Formula	Symmetry	Case	Method	Remark	Surface energy γ [J/m^2]
AsGa2InN2	Imm2	(100) slab, 6.9 Å thick	r2SCAN meta-GGA	-	0.67
Ba3Ge2In2	Immm	(100) slab, 4.5 Å thick	PET-OMat-S (machine-learned potential)	-	0.48
Pt3Au	Pmmm	(110) surface, 6.9 Å film	WC	doubtful: it includes the strain energy of another functional's geometry	1.64
AsMgPSi	Cc	(010) slab, 8.3 Å thick	DFT-LDA	doubtful: it includes the strain energy of another functional's geometry	0.88
Ge2PdPt5Si	Amm2	(010) slab, 5.7 Å thick	PET-OMAD-S (machine-learned potential)	-	1.48
Sr3CaS4	P4/mmm	(110) surface, 14.7 Å film	MACE-MPA-0 (machine-learned potential)	-	0.39
Li2ZrO3	Cmmm	(010) surface, 9.5 Å film	HSE06 hybrid DFT	-	0.58
Ag5Au6Ge	C2/m	(010) slab, 8.6 Å thick	HSE06 hybrid DFT	doubtful: it includes the strain energy of another functional's geometry	0.93
CoMoNbTi	Imm2	(100) slab, 11.1 Å thick	MACE-MPA-0 (machine-learned potential)	-	2.42
Ir2Si2U	P4/nmm	(100) slab, 4.1 Å thick	DFT (PBEsol)	not the ground state	1.95
Au2Zn3	P-3m1	(11-20) slab, 8.6 Å thick	r2SCAN meta-GGA	-	0.93
platinum monoboride (PtB)	I4/mmm	(100) slab, 7.6 Å thick	r2SCAN+D3(BJ)-ATM+SOC	-	2.35
BaSn2O3	C2/c	(110) surface, 15.0 Å film	DFT (PBEsol)	-	0.45
NpSe	Fm-3m	(110) surface, 10.1 Å film	r2SCAN meta-GGA	doubtful: it includes the strain energy of another functional's geometry	0.67
Ru3PtGa4	R-3m	(10-10) surface, 3.7 Å film	HSE06 hybrid DFT	doubtful: it includes the strain energy of another functional's geometry	2.10
NiRh4	I4/m	(101) slab, 9.4 Å thick	r2SCAN+rVV10	-	3.11